Simulation summary

We ran ωB97X-D3(BJ) on gaseous ReO2(OMe)⁺ (doublet, cation of: methoxodioxorhenium) and found that its zero-point energy correction is 1.323 eV, its smallest harmonic wavenumber is 57 cm-1 and its highest harmonic vibrational frequency is 3219 cm-1.
When gaseous Ga(CH2SiMe3)Cl2 (name: dichloro(trimethylsilylmethyl)gallium) is calculated with ωB97X-D3(BJ), the Hirshfeld atomic charge of Ga is 0.49 e, the Hirshfeld charge on the trimethylsilylmethyl ligand is -0.04 e and the Hirshfeld charge on each Cl atom is -0.23 e.
When an O atom (bonded to 2 In and 1 Ga; 3.92 Å from the defect) at an O vacancy (charge +2; the missing O was bonded to 1 In and 3 Zn; nearest metals Zn at 2.2 Å, In at 2.4 Å, Zn at 2.8 Å, Ga at 3.0 Å and Zn at 3.0 Å) in amorphous 1:3:6 indium-gallium-zinc oxide is calculated with LAK on r²SCAN geometries (remark: such values missed their lab check; a learned potential made the glass), the C_Q (e²qQ/h) of ¹⁷O is 4.10 MHz.
We ran r²SCAN+rVV10 on P42/nmc-phase HfO$_2$ with 6.25% La and 6.25% Y cation substitution, compensated by vacancies on 3.12% of the O sites (cell and ions relaxed to zero stress, single Hf$_{28}$La$_2$Y$_2$O$_{62}$ SQS cell) (remark: the tetragonal cell is distorted, and is tetragonal only on average) and found that its effective coordination number of oxygen is 3.4 and its mean bond distance of O to its bonded neighbours is 2.155 Å.
We ran r²SCAN-D4//PBE0-D3(BJ) on the gas-phase reaction CHF3 → CF2 + HF (remark: the same calculation in ωB97M-V missed its lab check on main-group barriers) and found that its Eyring activation enthalpy at 298 K (single step) is 277.9 kJ mol⁻¹.
When the reaction Hf* + MoF6(g) → [1 Mo in Hf's place, with 2 F adsorbed]* + HfF4(g) at a top Hf atom (originally bonded to 5 O) on bare amorphous HfO$_2$ surface (cell area 1.19 nm²) is calculated with r²SCAN+rVV10 (remark: not checked against measurements; one patch of a glass that a learned potential made), the reaction energy ΔE of the surface conversion is -3.50 eV.
We ran transition-state theory on rev-vdW-DF2//r²SCAN+rVV10 on the reaction N-H* + SiMe3(NMe2) → N-SiMe2(NMe2)* + CH4 (first ligand exchange) on β-Si3N4(0001) with 6.0 NH2 and 6.0 NH per nm² (1.50 nm² cell) (remark: r2SCAN+rVV10 missed its lab check on barriers) and found that its log10 of the rate constant in s⁻¹ from the adsorbed state at 100 °C is -21.5, its log10 of the rate constant in s⁻¹ from the adsorbed state at 200 °C is -14.7, its log10 of the rate constant in s⁻¹ from the adsorbed state at 300 °C is -10.3 and its log10 of the rate constant in s⁻¹ from the adsorbed state at 400 °C is -7.2.
When a single Cu adatom on one layer of pseudomorphic Pt on Ru(0001) is calculated with r²SCAN+rVV10 (remark: the added element's arrangement is assumed), the shortest adatom–Pt bond length at the global-minimum site is 2.49 Å, the h$_{ad}$ at the global-minimum site (zero at the clean surface's outermost atom) is 1.93 Å, the Bader charge at the lowest-energy site is 0.37 e, the magnitude of the adatom's Hirshfeld magnetic moment (spin only) at the lowest-energy site is 0.00 μB and the energy in the hcp hollow less that in the fcc hollow is 0.019 eV.